In₃Ga₂AsNSb₃ [P1, #1] by PBEsol+D3(BJ) -> computed VBM–CBM gap 0.0 eV
Zr2Ta3Si4 [P21/c] by HSEsol -> DOS within ~0.4 eV of EF 0.289 states/eV per atom
CsK₂Br₃ [I4/mmm, #139] by HSEsol -> cell volume per atom 40 A^3/atom
Sc2InAlC [P4/mmm], Cd substituting for In, 1 in 6 by HSE06 -> energy of substitution 0.6 eV